[HSE06 hybrid DFT] Pt2Si2SO5 (Cm) (remark: doubtful: it includes the strain energy of another functional's geometry): energy relative to the composition-weighted average of PtSiS3 and PtSiO3 in their C2/m forms = 144.8 meV per atom